First-principles data

1. amorphous In-Ga-Zn oxide (In:Ga:Zn = 1:2:1), O atom (bonded to 1 In, 1 Ga and 1 Zn; 2.93 Å from the defect) at an O vacancy with one H 2.3 Å away (charge -1; as H on metal; the missing O was bonded to 1 In, 2 Ga and 1 Zn; the metals nearest to the vacant site are Ga at 1.6 Å, In at 1.7 Å, Ga at 2.5 Å, Zn at 2.6 Å and In at 3.7 Å): DFT (r2SCAN) (remark: not checked against measurements; a learned potential made the glass; metals trap two of the electrons, and in HSE06 such forms are almost never as stable as charge +1; without the cell's charged background, about 0.2 eV higher per unit of positive charge; with the core hole its sign may differ) initial-state O 1s core-level shift (CLS) from the mean O binding energy in the defect-free film -0.15 eV, initial-state chemical shift of the O 1s XPS binding energy from the same atom's defect-free value -0.31 eV
2. alpha-GaN, B_Ga-Li_Ga complex, charge -1, spin 1/2, about C1 symmetry, nucleus: N with 1 B at 1.65 Å and 3 Ga at 2.00 to 2.01 Å, 2.51 Å from the atom with the most spin: hybrid DFT (HSE06) isotropic part of the nitrogen-14 hyperfine tensor 15.7 MHz, ¹⁴N anisotropic hyperfine constant b (A∥ = a + 2b) 4.02 MHz, ¹⁴N nuclear quadrupole coupling constant 0.88 MHz, quadrupolar asymmetry parameter η_Q 0.36, integrated spin magnetization in the atom's Voronoi volume 0.075 electrons, PAW-sphere s spin population of the atom 0.006 electrons
3. Al1 C1 V2 (space group P63/mmc), cleavage along the (0001) plane, MAX phase, fracture between planes separated by 2.15 Å, exposing V on one face and Al on the other: DFT (r2SCAN) (remark: r2SCAN probably overstates the clean faces' magnetism) unrelaxed separation energy at an opening displacement of 1.05 Å 2.662 J/m^2, unrelaxed separation energy at an opening displacement of 1.4 Å 3.512 J/m^2, unrelaxed separation energy at an opening displacement of 1.9 Å 4.322 J/m^2, unrelaxed separation energy at an opening displacement of 2.6 Å 4.806 J/m^2, unrelaxed separation energy at an opening displacement of 3.6 Å 4.974 J/m^2, ideal work of separation (rigid, fully separated) 5.035 J/m^2
4. S(O)2(OH)(OOH) + GeH4 → H2SO4 + GeH3(OH) (in water), 1 M undissociated species in pure water, implicit solvent only: PBE0-D3(BJ)/SMD//B3LYP-D4 (remark: checked against only a few measurements) ΔG of reaction (25 °C) -373.1 kJ/mol
5. monoclinic ZrO2 (space group P21/c), Nb_Zr-H_i complex, charge -1, spin 1/2, about C1 symmetry, nucleus: O with 3 Zr at 2.09 to 2.25 Å, 1 H at 2.16 Å and 1 Nb at 2.18 Å, 2.18 Å from the atom with the most spin: r2SCAN on HSE06 geometries (remark: in a test radical the isotropic part was over 25% off the all-electron value) isotropic ¹⁷O hyperfine constant A_iso 0.88 MHz, A_dip(¹⁷O) (A∥ = A_iso + 2A_dip) -2.86 MHz
6. amorphous Si2N2O with surface densities of 1.7 NH2, 3.4 OH and 3.4 NH per nm², C atom (in C2HF3O2; bonded to 3 F and C) of reacted CF3COOH (inserted into a surface Si-N bond), adsorbate coverage of 0.85 per nm²: HSE06 ΔSCF on r2SCAN+rVV10 geometries (remark: not checked against measurements; one small patch, and a learned potential made the glass; the surface is metastable, as it has a lower form; other products may be lower) C 1s BE shift (reference: C attached to C and 3 F in CF3COOH vapor) -1.87 eV
7. gaseous GeMe(NH2)3, name: triamino(methyl)germane: binary-encounter-Bethe (BEB) theory on G0W0 levels//ωB97X-D3(BJ) (remark: this method missed its lab check) peak electron-impact TICS 15.2 Å²
8. (111) facet of CaF2, reaction Ca* + F* + H2(g) → CaH* + HF(g) at a top Ca atom (originally bonded to 7 F), 1.52 nm² supercell: ωB97M-V//r2SCAN+rVV10 (remark: not checked against measurements) reaction energy of ligand uptake 2.42 eV
9. outward diffusion of N at the Pt(111) surface, the most weakly bound atom of an adsorbed layer of 10.6 N atoms/nm² (5 per cell), with the others left on the surface, from its most stable site 2.15 to 4.3 Å deep to that up to 2.15 Å deep: rev-vdW-DF2 + harmonic transition-state theory (remark: not checked against measurements) decadic logarithm of the 200 °C rate coefficient in s⁻¹ -5.2, decadic logarithm of the 300 °C rate coefficient in s⁻¹ -2.0, decadic logarithm of the 400 °C rate coefficient in s⁻¹ 0.3
10. a shorted capacitor of polar (Pca21) HfO2 (111) between Ru(0001) electrodes, 8 cation planes thick, hcp Ru strained to fit the film, abrupt single-domain model, polarization counted from cubic fluorite, at the interface that the polarization points toward: r2SCAN+rVV10 (remark: not checked against measurements) surface density of contacts between the film's O and the electrode's Ru 6.7 per nm², length of the shortest contact between oxygen in the film and ruthenium in the electrode 2.05 Å, ⟨d⟩ of O(film)–Ru(electrode) contacts 2.10 Å, surface density of contacts between the film's Hf and the electrode's Ru 31.2 per nm², length of the shortest contact between hafnium in the film and ruthenium in the electrode 2.96 Å, ⟨d⟩ of Hf(film)–Ru(electrode) contacts 3.35 Å
11. polar orthorhombic HfO2 (space group Pca21), Sc_Hf-H_i complex, charge 0, C1 symmetry, local vibrational mode: the 3rd highest of 3, a bend or wag of H across its bond to O: RPBE at r2SCAN's lattice (remark: may lie within the host's longitudinal optical band) vibrational frequency in the harmonic approximation 783 1/cm
12. α-cristobalite SiO2(101) with a single-silanol density of 4.9 nm⁻², band of the bend of CH bonded to two C and Hf (the 2nd highest in wavenumber of 6 such; one mode per cell) at the reacting site before the step O-Hf(C5H5)(NMe2)(OH)* + H2O → O-Hf(C5H5)(OH)2* + HNMe2 (earlier: HfCp(NMe2)3 binds at O-H and loses NMe2 as HNMe2, then H2O replaces the grafted group's NMe2 with OH, releasing HNMe2), 1.6 nm² surface cell: r2SCAN+rVV10 (remark: such values missed their lab check in r2SCAN+rVV10) vibrational frequency in the harmonic approximation 1278 1/cm, harmonic frequency with H replaced by D 1003 1/cm
13. BaZrO3 perovskite (2 In_Zr + 1 O vacancy per 8 f.u.), energetically lowest arrangement found, zero-stress geometry, Pmm2, pseudocubic a ≤ b ≤ c, monodomain at 0 K, strain-clamped: r2SCAN+rVV10 with PBEsol's Born charges and ε∞ (remark: not checked against measurements; the cell is polar, so this may be a frozen ferroelectric's response; its symmetry isn't settled) relative permittivity ε_r in the c direction from the D–E chord between ±1 MV/cm 40.8, P_ind along c (E = 1 MV/cm) 3.52 μC/cm², dielectric energy density at an applied field of 1 MV/cm in the c direction 1.75 J/cm³
14. bixbyite In2O3, Hf_In-F_i complex, charge +1, spin 1/2, on the In site with 6 O at a mean 2.19 Å, about C1 symmetry, nucleus: In with 6 O at 2.11 to 2.24 Å, 4.61 Å from the atom with the most spin: DD-PBE0 on HSE06 geometries (remark: a lower, rearranged state exists; the isotropic part lacks core polarization) ¹¹⁵In isotropic hyperfine constant -24.8 MHz, b(¹¹⁵In) (A∥ = a + 2b) 1.36 MHz
15. an O vacancy with added S near the interface of amorphous ZrO2 on amorphous Al2O3, 0.1 Å into the amorphous Al2O3 from interface 1: HISS (remark: one site in one model; includes a wider rearrangement of the stack; a lower structure may be missing; the passivant doesn't stay bonded at the defect; an unsure charge correction; not checked against measurements) S binding energy with E_F at the valence band edge of a-ZrO2 (free-atom reference, positive = bound) 11.74 eV
16. gaseous La(vinyl)Cl2, name: dichloro(vinyl)lanthanum: binary-encounter-Bethe (BEB) theory on G0W0 levels//ωB97X-D3(BJ) (remark: not checked against measurements) total electron-impact ionization cross section at 10 eV 0.0437 Å², total electron-impact ionization cross section at 12 eV 0.957 Å², total electron-impact ionization cross section at 15 eV 3.88 Å², total electron-impact ionization cross section at 20 eV 8.05 Å², total electron-impact ionization cross section at 30 eV 13.4 Å², total electron-impact ionization cross section at 50 eV 17.5 Å²
17. H diffusion in the fcc Cu matrix, away from grain boundaries: DFT (r2SCAN) (remark: this method missed its lab check) Q = E_f + E_m (E_f = 0 if no defect must form) 0.36 eV
18. IrCl3* → IrCl2* + Cl* step on IrSi(011) with Si termination, axes b < a < c, and 12.7 H per nm² preadsorbed, supercell area of 1.57 nm²: optB88-vdW//rev-vdW-DF2 (remark: the same calculation in rev-vdW-DF2 missed its lab check on clean surfaces' barriers; it may split as it lands; the barrier may be too high, as the path starts above the reactants' lowest state; no saddle, and the path may rise further) energy barrier of the proposed pathway from the adsorbed reactant 0.98 eV
19. amorphous In-Zn oxide (In:Zn = 1:5), O atom (neighbours Zn at 1.94 Å (which has 4 O), Zn at 1.99 Å (4 O), Zn at 2.10 Å (5 O), In at 2.15 Å (6 O); 3.1 Å from the defect) at an O vacancy (charge +2; the missing O was bonded to 4 Zn; nearest metals Zn at 2.2 Å, Zn at 2.2 Å, Zn at 2.3 Å, Zn at 2.6 Å and In at 2.9 Å): HSE06 ΔSCF on r2SCAN geometries (remark: not checked against measurements; a learned potential made the glass; without the cell's charged background, about 0.2 eV higher per unit of positive charge) core-electron binding energy shift ΔCEBE of O 1s from the O mean in the defect-free film -0.17 eV
20. β-Si3N4(0001) with 6.0 NH2 and 6.0 NH per nm², Cl atom (in Cl3H5HfN3Ti; bonded to Ti; accepting 2 H bonds from N) of the adsorbed product of the step Hf-N-H* + TiCl4 → Hf-N-TiCl3* + HCl (earlier: HfCl4 binds at N-H and loses Cl as HCl, then NH3 replaces the grafted group's Cl with NH2, releasing HCl (three times)), coverage 0.67 per nm²: r2SCAN on r2SCAN+rVV10 geometries (remark: the product may have lower forms) ground-state partial charge on Cl from Bader analysis -0.74 e, Bader charge on core-ionised Cl, counting the hole's positive charge 0.01 e, ΔN_Bader of the adsorbate (core-hole state minus ground state, overestimates charge transfer) 0.15
21. defect complex of an oxygen vacancy and an added fluorine atom near the a-Al2O3/a-SiO2 heterointerface, 2.6 Å from interface 1 on the amorphous Al2O3 side: DFT (r2SCAN) (remark: one site in one model; a metastable level in HSE06; the glass itself may hold the carrier; the same calculation in HSE06 missed its lab check) +1/0 trap level above the valence band edge of amorphous Al2O3 4.09 eV
22. Si vacancy (V_Si) near the SiO2/4H-SiC(1-100) interface, 5.5 Å inside the 4H-SiC as measured from interface 1, site with 4 bonds to C: hybrid DFT (HSE06) (remark: one site in one model; this method missed its lab check) Fermi contact term of the C-13 hyperfine interaction on the highest-spin-density atom, charge state -2 68.3 MHz
23. an O vacancy with added 2 H near the interface of amorphous La2O3 on amorphous SiO2, 1.6 Å into the amorphous SiO2 from interface 1: hybrid DFT (HSE06) (remark: one site in one model; the passivant doesn't stay bonded at the defect; the defect moves or rebonds away from this site; its depth differs with its charge) net spin magnetic moment in charge state +4 0.00 μ_B
24. bare Ru(0001), one impact of a neutral 35 eV Ar atom, incident along the normal, aimed at a point 0.1 Å from the highest Ru atom, on a line that passes 0.10 Å from Ru at the top and 1.48 Å from Ru 2.0 Å below the top, slab at 0 K: r2SCAN+rVV10 on r2SCAN geometries (remark: not checked against measurements; not converged with the k-mesh; one trajectory, not a mean) permanent energy change of the relaxed substrate and any sputtered or scattered species at rest, referenced to the unbombarded substrate and free projectile 2.97 eV